DFT results

Sn2Ge2Si3 (space group R3m) (biaxially strained by -1.6% in the (0001) plane) was studied in DFT (r2SCAN), where its ε_⊥ (normal to the (0001) plane) equals 0.664 %.
AuAgCl6 (space group P312) (biaxially strained by +0.75% in the (0001) plane) was studied in hybrid DFT (HSE06), where its ε_⊥ (normal to the (0001) plane) equals -0.561 %.
Within rev-vdW-DF2, 1T-VTe2 (space group P-3m1) (+3% biaxial strain in the (0001) plane) is found to have an ε_⊥ (normal to the (0001) plane) of -3.065 %.
UCoGa (space group P-62m) (biaxially strained by +0.8% in the (0001) plane) was studied in DFT-PBEsol, where its ε_⊥ (normal to the (0001) plane) equals -0.751 %.
InAlO3 (space group R3c) (biaxially strained by -0.5% in the (0001) plane) was studied in DFT (r2SCAN), where its ε_⊥ (normal to the (0001) plane) equals 0.351 %.
Within DFT (r2SCAN), In7Te10 (space group R32) (biaxially strained by -0.75% in the (0001) plane) is found to have an ε_⊥ (normal to the (0001) plane) of 0.347 %.
Within DFT-PBEsol, Mn2PdNiSb2 (space group R3m) (biaxially strained by -1% in the (0001) plane) is found to have an ε_⊥ (normal to the (0001) plane) of 1.002 %.
Within r2SCAN+D3(BJ), HfTa2S2Se4 (space group P3m1) (biaxially strained by +1.5% in the (0001) plane) is found to have an ε_⊥ (normal to the (0001) plane) of -0.341 %.
Within DFT (r2SCAN), Cd5Hg2Te7 (space group R3m) (biaxially strained by +1.5% in the (0001) plane) is found to have an ε_⊥ (normal to the (0001) plane) of -1.191 %.
Within DFT (r2SCAN), BaSr2RuSb2O6 (space group P3m1) (biaxially strained by +3% in the (0001) plane) is found to have an ε_⊥ (normal to the (0001) plane) of -1.407 %.
Within HSE06+D3, LaFCl2 (space group P63/mmc) (biaxially strained by -0.8% in the (0001) plane) is found to have an ε_⊥ (normal to the (0001) plane) of 0.493 %.
Within DFT (r2SCAN), hexagonal TaSi2 (biaxially strained by +0.75% in the (0001) plane) is found to have an ε_⊥ (normal to the (0001) plane) of -0.246 %.